Calculated properties

[DFT-r2SCAN] Zr8O3N [C2/m]: states at the Fermi level = 0.27 per eV per atom
[DFT-r2SCAN] orthorhombic Ir₃Co [Pmm2]: states at the Fermi level per eV per atom of its element (Co 3d) = 1.07, states at the Fermi level per eV per atom of its element (Ir 5d) = 0.62
[DFT-r2SCAN] tetragonal Au₄Pd₄Hf [I4/mmm]: volume = 16.5 Å³/atom
[r2SCAN+rVV10] trigonal La₂CaN [P-3m1]: mean Bader basin volume (Ca) = 32.6 Å³, mean Bader basin volume (La) = 31.2 Å³, mean Bader basin volume (N) = 16.0 Å³
[DFT-r2SCAN] monoclinic Au₃Pd₄Sc₂ [C2/m]: states at Fermi level with spin-orbit coupling = 0.47 per eV per atom
[r2SCAN+U] orthorhombic Fe₂AcSr₃O₈ [Amm2]: distance to the next valence band of its spin = 0.00 eV
[DFT-HSE06] cubic PbFr₂Cl₆ [Fm-3m]: calculated band gap = 2.52 eV
[DFT-r2SCAN] monoclinic Ga₂PtMg₈ [C2/m]: absorption of a small sphere in water (400 to 700 nm) = 9.9 μm²/μm³, absorption of a small sphere in water (700 to 1350 nm) = 3.3 μm²/μm³